## CoPdTe4 in C2/m
r2SCAN+rVV10 results
net transport spin polarization along the majority-spin direction: 0.0 %
Fermi velocity: 7.23 10⁵ m/s
ħω_p (minimum over directions): 3.26 eV
ρλ figure of merit: 22.0 10⁻¹⁶ Ω m²
resistivity–mean free path product along the most favorable axis: 16.8 10⁻¹⁶ Ω m²
resistivity times electron mean free path along the axis where the product is largest: 33.6 10⁻¹⁶ Ω m²